Q: What does r2SCAN give for a neutral yttrium antisite on the scandium site (site 2 of 5) in YSc₅InN₇ (space group No. 160) (42-atom host supercell)?
A: The mean outward shift of the defect site's first shell of neighbours is 0.072 Å and the largest shift of a host atom is 0.074 Å.